tetragonal silver zinc indium telluride AgZn<sub>2</sub>InTe<sub>4</sub> in I-42m, #121, substitutional Sn on the Zn site
functional: the study of a defect (r2SCAN, against HSE06's band edges)
ΔH<sub>f</sub> of the defect at E<sub>F</sub> = E<sub>VBM</sub> + E<sub>g</sub>/2 in its most favorable growth limit: 0.98 eV

AlCNb<sub>2</sub> MAX phase in P6<sub>3</sub>/mmc, #194
functional: DFT-r2SCAN
enthalpy of formation: -0.60 eV/atom

tetragonal cobalt nickel germanide Co<sub>4</sub>Ni<sub>15</sub>Ge in P4/mmm, #123, Ne interstitial defect
functional: DFT-r2SCAN
remark: with the framework broken
binding energy for single-Ne insertion: -7.49 eV

sperrylite (platinum diarsenide)
functional: DFT-r2SCAN
volumetric mass density: 10.56 g/cm^3
formation energy with respect to competing phases: -327 meV per atom
atomisation energy per atom: 4.39 eV/atom
experiment: density 10.6 g/cm³ (sperrylite)

orthorhombic hafnium tantalum carbide HfTa<sub>2</sub>C<sub>2</sub> in Immm, #71
functional: DFT-r2SCAN
shear modulus: 145 GPa
Young's modulus of elasticity: 359 GPa

Mg2CdO3 in P-3m1
functional: DFT-HSE06
calculated bandgap: 3.66 eV

(10-1)-oriented monoclinic magnesium scandium nitride MgSc<sub>5</sub>N<sub>6</sub> surface in C2/m, #12
functional: DFT-r2SCAN
remark: on (10−1), next to N
r2SCAN dissociative adsorption energy of H<sub>2</sub> (adjacent fragments): -3.39 eV

monoclinic calcium zinc telluride CaZn<sub>2</sub>Te<sub>3</sub> in Cc, #9
functional: r2SCAN+rVV10
shear modulus: 10 GPa
Young's modulus of elasticity: 27 GPa

Hg4CdSe4S in I-4m2
functional: r2SCAN+rVV10
Wulff shape elongation: 1
flatness of the equilibrium crystal shape: 1.32
percentage of total facet area from the dominant form in the equilibrium morphology: 31 %
weighted surface energy γ̄ (Wulff shape): 0.329 J/m²
nanoparticle formation energy (size 5 nm): -0.242 eV/atom
Wulff crystal sphericity: 0.91

(151)-oriented orthorhombic chromium boride Cr<sub>5</sub>B<sub>6</sub> surface in Cmmm, #65
functional: DFT-r2SCAN
surface formation energy: 2.78 J/m²

AgH7C5O2 in P21/c
functional: r2SCAN+rVV10
enthalpy of formation: -0.30 eV/atom

monoclinic BaP<sub>2</sub>Si in C2/c, #15
functional: DFT-HSE06
calculated bandgap: 1.43 eV

HfS in P4/nmm
functional: DFT-r2SCAN
shear modulus: 76 GPa
Young's modulus of elasticity: 191 GPa

tetragonal lithium iron phosphide LiFeP in P4/nmm, #129
functional: DFT-PBEsol
weighted surface energy γ̄ (Wulff shape): 0.99 J/m²
percentage of total facet area from the dominant form in the equilibrium morphology: 61 %
flatness of the equilibrium crystal shape: 3.54
Wulff shape elongation: 1
Wulff crystal sphericity: 0.72
nanoparticle formation energy (size 5 nm): -0.575 eV/atom

tetragonal ordered Mg<sub>0.25</sub>Cd<sub>0.5</sub>Zn<sub>0.25</sub>Se in I-4, #82
functional: DFT-r2SCAN
volumetric mass density: 4.94 g/cm^3
formation energy with respect to competing phases: 7 meV per atom
atomisation energy per atom: 2.89 eV/atom

TiNbN2 in P63/mmc, (20-21) surface
functional: DFT-r2SCAN
surface formation energy: 2.12 J/m²